At the ωB97X-D3(BJ) level, the transition state of the gas-phase ligand exchange Ti(CH3)Cl3 + SiH2I2 → TiCl3I + SiH2ICH3 (singlet path) shows a breaking Ti–C bond length of 2.35 Å, a Mayer bond order for the Ti-C bond being cleaved of 0.48, a breaking Si–I bond length of 2.56 Å, a Mayer bond order for the Si-I bond being cleaved of 0.80, a bond-forming Ti···I distance of 2.80 Å and a Ti–I Mayer bond order (forming bond) of 0.63.